Calculated properties

Task: estimate the GGA-PBEsol result for CoFe [Pm-3m] (in tension along [111], other stresses relaxed) (remark: past the first instability in PBEsol).
Answer: true stress at 35% elongation 29.8 GPa

Q: What does r²SCAN on r²SCAN+rVV10 geometries give for 2H-MoTe<sub>2</sub> (space group P63/mmc) with Sb replacing 2.08% of the Te atoms (5.4×10²⁰ cm⁻³) (layered crystal in bulk form, neutral dopant superlattice, r2SCAN+rVV10 cell parameters of the undoped host, SOC excluded) (remark: not checked against measurements)?
A: The E<sub>V</sub>(doped) − E<sub>V</sub>(undoped) with the host cores aligned is 0.074 eV, the Bloch character retained by the valence band edge is 89 %, the Sb contribution to the valence band maximum is 5.3 %, the E<sub>C</sub>(doped) − E<sub>C</sub>(undoped) with the host cores aligned is 0.022 eV, the fraction of spectral weight preserved at the conduction band edge is 99 % and the fraction of the conduction band edge state on antimony is 0.4 %.

Q: What does HSE give for the vacancy-Sc pair (V<sub>Ga</sub>–Sc<sub>Ga</sub>) in gallium nitride (GaN) (charge 0, spin 3/2, about Cs symmetry, nucleus: Ga with 4 N at 1.93 to 1.94 Å, 1.94 Å from the atom with the most spin, mean of 2 alike) (remark: the isotropic part lacks core polarization)?
A: The isotropic hf interaction constant a of ⁶⁹Ga is -32.0 MHz and the anisotropic part (A∥ − a<sub>iso</sub>)/2 of the ⁶⁹Ga hyperfine interaction is 1.24 MHz.

Q: What does rev-vdW-DF2//r²SCAN+rVV10 give for Ta(NtBu)(NEt2)3 adsorbed on chlorinated rutile TiO2(110), with 2.6 terminal Cl and 2.6 bridging Cl per nm² (undissociated, 0.44 molecules/nm²) (remark: not checked against measurements; its spin isn't that in which it was relaxed; the gap nearly closes, so it's sensitive to the cell and method; depends on the slab's thickness)?
A: The adsorption energy (negative if bound) is -1.41 eV.

Q: What does GGA-PBEsol give for the O-As pair (O<sub>i</sub>–As<sub>Ge</sub>) in Ge (at the measured lattice, charge +1, C1 symmetry, local vibrational mode: the 2nd highest of 2)?
A: The harmonic mode frequency ω (64-site supercell, Brillouin zone sampled at one point) is 428 1/cm.

Q: What does HSE give for the H-N pair (H<sub>i</sub>–N<sub>O</sub>) in cubic Sc<sub>2</sub>O<sub>3</sub> (most stable configuration of each charge state) (remark: the pair may not be bound; the supercell may bias an open shell's anisotropy; not checked against measurements)?
A: The ε(+3/0) − E<sub>VBM</sub> at ΔV/V = -1.5% (hydrostatic) is 1.333 eV, the ε(+3/0) − E<sub>VBM</sub> at ΔV/V = +1.5% (hydrostatic) is 1.409 eV, the E<sub>v</sub>-referenced +3/0 charge-state transition energy at -2% biaxial strain in the (001) plane, most favourable orientation is 1.312 eV, the E<sub>v</sub>-referenced +3/0 charge-state transition energy at +2% biaxial strain in the (001) plane, most favourable orientation is 1.389 eV, the (+3/0) charge transition level above the VBM at -1% strain under uniaxial stress along [110], most favorable defect orientation is 1.363 eV and the (+3/0) charge transition level above the VBM at +1% strain under uniaxial stress along [110], most favorable defect orientation is 1.374 eV.

Q: What does RPBE on r²SCAN+rVV10 geometries give for a short-circuited metal-ferroelectric-metal capacitor with (001)-oriented Pca21 Hf<sub>0.5</sub>Zr<sub>0.5</sub>O<sub>2</sub> and RuAl(110) electrodes (8 cation planes thick, ordered alloy, CsCl-type RuAl strained to fit the film, abrupt single-domain model, polarization counted from cubic fluorite, with 1/2 O added and 1/2 H added for each outermost cation at its top interface, polarized toward the top interface) (remark: not checked against measurements; includes any change in the interface's reconstruction)?
A: The hydroxylation energy of the stoichiometric interface relative to O<sub>2</sub> and H<sub>2</sub> at 0 K, uncorrected is -3.53 eV per OH added.

Q: What does ωB97X-D3(BJ) give for the transition state of the gas-phase abstraction TiCpCl3 + SiCl3 → TiCpCl2 + SiCl4 (doublet path)?
A: The r_Ti–Cl (breaking bond) is 2.24 Å, the bond order (Mayer) of the Ti–Cl bond undergoing cleavage is 1.07, the length of the developing silicon–chlorine bond is 3.15 Å and the Mayer bond order of the forming Si-Cl bond is 0.08.

Task: estimate the optB88-vdW on rev-vdW-DF2 geometries result for an ordered monolayer of the sulfonic acid C18H38O3S (R-SO3H → RSO3* + ½ H2, R = octadecyl) on bare Al(111) (4.15 molecules per nm², 2 per cell) (remark: this kind of calculation missed its lab check; such changes were mostly too negative; noisy by about 0.05 eV; a thicker slab binds a little more weakly).
Answer: change in work function after coating (Δφ) -1.02 eV

Q: What does RPBE//rev-vdW-DF2 give for the elementary step SiH<sub>4</sub>* → SiH<sub>3</sub>* + H* on RuSi(110) (CsCl structure, Ru/Si termination) precovered with 8.2 Cl nm⁻² (A = 0.97 nm²) (remark: the layer has a lower arrangement that the search missed; the surface itself rearranges; the layer rearranges into a higher form than its reference, and a lower one may exist; the search may have missed a lower arrangement of the layer)?
A: The transition-state destabilization relative to the clean surface, both energies referenced to the gas (positive = less stable) is 1.26 eV.

Task: estimate the PBE0-D3(BJ)//ωB97X-D3(BJ) result for the gas-phase abstraction WH2Cp2 + F → WHCp2 + HF (remark: the same calculation in ωB97M-V missed its lab check on activation energies; strong spin-orbit coupling is left out).
Answer: enthalpy of the doublet transition state relative to the separated reactants at 298 K -185.2 kJ mol⁻¹

Task: estimate the optB88-vdW//rev-vdW-DF2 result for the reaction Zr(CH3O)(MeCp)2(CH3)* → Zr(cyclo[C(CH2)CHCHCHCH])(CH3O)(MeCp)(CH3)* + H* on Si-terminated ZrSi2(021) (axes c < a < b) (remark: the same calculation in rev-vdW-DF2 missed its lab check).
Answer: E<sub>TS</sub> − E<sub>IS</sub>, with the adsorbed reactant as initial state 1.46 eV and transition-state energy relative to the gas-phase reactant -0.05 eV

Q: What does GGA-PBEsol give for the band of the Mo-N stretch of NH2 bonded to Mo (mixed with the motion of the slab's own bonds; one mode per cell) at the reacting site after the step O-MoOCl3* + NH3 → O-MoOCl2(NH2)* + HCl (earlier: MoOCl4 binds at O-H and loses Cl as HCl) on α-cristobalite SiO2(101) with 4.9 single silanols per nm² (1.6 nm² cell) (remark: the product may have lower forms)?
A: The mean bond distance of the stretching bonds is 1.897 Å.

Q: What does r²SCAN on r²SCAN+rVV10 geometries give for a slab model of the tetragonal ZrO<sub>2</sub> (110) surface (P42/nmc, free-standing, 6 cation layers) (indexing cell: 3.6 × 3.6 × 5.2 Å, adsorbate: O (as peroxide), coverage per face: 2 O per 26 Å² cell) (remark: not checked against measurements; it may have no barrier to the lower form; only metastable)?
A: The specific surface energy (mean of both faces, relative to the crystal and free O2 at 0 K) is 1.86 J/m2, the energy with respect to the bulk monoclinic (P21/c) phase and isolated O<sub>2</sub> at 0 K is 591.0 meV per cation and the absolute difference in E<sub>vac</sub> between the top and bottom surfaces is 0.01 eV.

Task: estimate the PBE0-D3(BJ)/SMD//B3LYP-D4 result for HF<sub>2</sub>⁻-mediated Si–N bond breaking in the Si(NH<sub>2</sub>)<sub>2</sub>(OH)-NHSiH<sub>3</sub> cluster model of silicon nitride in water (no explicit water beyond the model, etchant concentration 1 mol·L⁻¹, secondary associative path (not the lowest found)) (remark: this method missed its lab check; with so few waters the barrier may be far off; ωB97M-V's Si-N barriers are far below those from measured etch rates).
Answer: Gibbs free energy barrier at 25 °C (largest rise from the reactants or any preceding minimum) 87.9 kJ mol⁻¹

Task: estimate the r²SCAN result for Al migration along the Σ5 (210)[001] symmetric tilt grain boundary in fcc Rh (remark: this method missed its lab check).
Answer: total activation energy for diffusion along [001] 1.74 eV, total activation energy for diffusion along [1-20] 2.24 eV, activation energy in the easiest direction minus the bulk value -1.73 eV and ΔQ + E<sub>seg</sub> for the direction of lowest activation energy, with ΔQ = Q<sub>gb</sub> − Q<sub>bulk</sub> -2.00 eV

Task: estimate the r²SCAN+rVV10 result for a loss peak (mostly the O-H stretch of OH bonded to two Zn) in the infrared difference spectrum (after less before, reacting groups only, field normal to the surface, 20 cm-1 line width) of the step O-H* + Si(OEt)4 → O-Si(OEt)3* + EtOH on OH-terminated amorphous InGaZnO<sub>4</sub> (6.9 OH nm⁻²) (simulation cell of 1.2 nm²) (remark: such values missed their lab check in r2SCAN+rVV10; one small patch, and a learned potential made the glass; the product may have lower forms).
Answer: wave number (harmonic) 3809 1/cm

Task: estimate the r²SCAN on HSE06 geometries result for Ir substituting for Sn (Ir<sub>Sn</sub>) in tetragonal rutile SnO<sub>2</sub> (charge +1, spin 1, about D2h symmetry, nucleus: Sn with 6 O at 2.06 to 2.12 Å, 3.73 Å from the atom with the most spin, mean of 4 alike).
Answer: atomic spin population (Voronoi partitioning) -0.001 electrons

Task: estimate the harmonic transition-state theory on optB88-vdW//rev-vdW-DF2 result for CCHCHCHC* dissociation into CHCHCHC* and C* on Pt(111) (remark: the same calculation in rev-vdW-DF2 missed its lab check on barriers; the barrier may be too low, as DFT didn't follow the whole path).
Answer: log10 of the forward rate constant in s⁻¹ at 200 °C -5.9, log10 of the forward rate constant in s⁻¹ at 300 °C -2.7, log10 of the forward rate constant in s⁻¹ at 400 °C -0.4 and 300 °C reverse rate constant per site at unit coverages, log10(k/s⁻¹) 3.6

Q: What does GGA-PBEsol give for Si diffusion along the coincidence interface of Ir(111) with Si-terminated 3C-SiC(111) (4:3 supercell match, relative rotation 30°, with the strain (1.9% and 1.9%) applied to SiC) (remark: the same calculation in r2SCAN missed its lab check; an idealized interface)?
A: The segregation energy relative to the most stable site in bulk Ir (negative = favourable) is -0.48 eV.

Q: What does LAK on r²SCAN geometries give for an In atom (bonded to 5 O; 3.45 Å from the defect) at an O vacancy (charge +2; the missing O was bonded to 1 In and 2 Ga; nearest metals In at 2.3 Å, Ga at 2.3 Å, Ga at 2.4 Å, In at 2.9 Å and In at 3.4 Å) in a-InGaZnO (In:Ga:Zn = 3:2:1) (remark: such values missed their lab check, which had only other elements; a learned potential made the glass; includes a lasting rearrangement of the glass)?
A: The ¹¹⁵In C_Q is 217 MHz.

Task: estimate the RPBE//rev-vdW-DF2 result for the reaction Ta(CH3O)4(NH)* → Ta(CH3OH)(CH3O)3N* on N-terminated ε-TaN(10-11) (remark: this method puts whole depositions too far uphill).
Answer: ΔE<sub>r</sub> (each adsorbed species calculated separately) 0.15 eV

Q: What does harmonic transition-state theory on optB88-vdW//rev-vdW-DF2 give for the SiH<sub>3</sub>–Cl bond-breaking step SiH<sub>3</sub>Cl* → SiH<sub>3</sub>* + Cl* on Si-terminated CoSi<sub>2</sub>(111) with 1.8 PF<sub>3</sub> nm⁻² preadsorbed (A = 1.12 nm²) (remark: the same calculation in rev-vdW-DF2 missed its lab check on clean surfaces' barriers)?
A: The log10 of the forward rate constant in s⁻¹ at 200 °C is 3.5, the log10 of the forward rate constant in s⁻¹ at 300 °C is 4.9, the log10 of the forward rate constant in s⁻¹ at 400 °C is 5.9, the 300 °C reverse rate constant per site at unit coverages, log10(k/s⁻¹) is 1.5 and the log10 γ (reaction probability per gas-phase collision with the surface, no blocking by the layer, 300 °C) is -6.4.

Q: What does BEEF-vdW on rescaled rev-vdW-DF2 geometries give for rhodium replacing one molybdenum atom 2.4 Å beneath the silicon-terminated (10-11) face of hexagonal MoSi<sub>2</sub> (remark: the same calculation in rev-vdW-DF2 missed its lab check on pure metals)?
A: The reaction energy ΔE for host + Rh(s) → Rh-substituted host + Mo(s) is -0.20 eV and the segregation energy E<sub>seg</sub> with respect to the same type of site at a depth of 4.6 Å (negative if this site is favoured) is -0.60 eV.